| Compound | Symmetry | System | Functional | Remark | Result | measured |
|---|---|---|---|---|---|---|
| Nb9Ge2Sb | P-3c1 | - | r2SCAN | - | D_calc 8.71 g/cm³; decomposition energy ΔEd (compound minus competing phases) 34 meV/atom; cohesive energy Ec 6.03 eV atom⁻¹; Fermi-level density of states 0.97 per eV per atom | - |
| LaBr2 | I4/mmm | (001) surface | r2SCAN+rVV10 | - | E_surf 0.15 J m⁻² | - |
| pyrite-type silica | No. 205 | - | r2SCAN0, of the electrons alone, at long wavelengths | - | birefringence 0.000; refractive index 1.874 | SiO2 (amorphous, fused silica): refractive index 1.45 (visible); SiO2 (quartz, P3121): size of the birefringence 0.009 (amethyst quartz) |
| orthorhombic KSrNbWO6 | No. 47 | - | r2SCAN | - | lowest plasma energy ħω_p over all polarisations 4.15 eV; median-to-maximum ratio of the plasma frequencies along the three principal axes 0.84; fraction of incident solar radiation absorbed by a flat surface 35 %; daylight transmittance at a film thickness of 10 nm 94 %; localised surface plasmon Q factor (−ε1/ε2) for 633 nm light 3.35; reflectance at 633 nm 77 % | - |
| tetragonal AgGaSi2As2P2 (001) | No. 81 | - | r2SCAN | may be polar | E_surf 0.81 J m⁻² | - |
| tetragonal TlCuO | No. 119 | temperature: 900, bands: hse06, carriers: electrons, doping: 19 | strained cells' levels (r2SCAN, without spin-orbit coupling) | - | deformation potential constant E1 for electrons 0.8 eV | - |
| monoclinic Pb3Ga4Al6GeO20 | No. 12 | - | HSE06 | - | calculated VBM–CBM gap 4.46 eV | - |
| cubic CsVN2 | No. 227 | - | r2SCAN | - | average volume per atom 18.0 Å³ per atom | - |
| ReGaSi | P4/nmm | - | HSE06 | - | calculated VBM–CBM gap 0.71 eV | - |
| orthorhombic Mg4HfN4 | No. 63 | - | r2SCAN | - | DOS effective mass of electrons mde 0.31 m₀; hole DOS mass 4.50 m₀; minimum energy separation to the next conduction band for states near the CBM 1.67 eV; lightest principal electron mass 0.26 m₀; heaviest principal electron mass 0.34 m₀; magnitude of the exchange splitting of the conduction band edge 0.00 eV | - |
| Cs2BiVO6 | Pnma | - | r2SCAN | - | average volume per atom 20.1 Å³ per atom | - |
| cubic TiAuIn | No. 216 | temperature: 300 | r2SCAN | - | max. principal κL (300 K, BTE, r2SCAN) 13.18 W/(m K); isotopically pure average lattice thermal conductivity at 300 K (r2SCAN, BTE) 13.24 W/(m K); relative weight of four-phonon processes in the scattering of heat-conducting phonons at 300 K (r2SCAN Boltzmann transport) 7.0 %; Λ50 at 300 K (phonon BTE, r2SCAN) 152.1 nm; aa component of the lattice thermal conductivity tensor at 300 K (BTE with r2SCAN force constants) 13.18 W/(m K); lattice contribution to the thermal conductivity along b at 300 K (Boltzmann transport, r2SCAN meta-GGA) 13.18 W/(m K) | - |
| tetragonal CeZr7O16 | No. 111 | - | r2SCAN | - | average volume per atom 14.8 Å³ per atom | - |
| trigonal Ta2V4O9 | No. 165 | - | r2SCAN+U | - | calculated absorption onset relative to the band gap 0.10 eV; optical anisotropy Δn (589 nm) 1.249; n(589 nm) 3.00 | - |
| triclinic Mg2Fe3GeSi2N8 | No. 1 | - | r2SCAN | - | compression modulus 181 GPa | - |
| orthorhombic YBiTeO6 | No. 19 | - | HSE06 | - | calculated smallest direct band-gap energy Eg,dir 4.26 eV | - |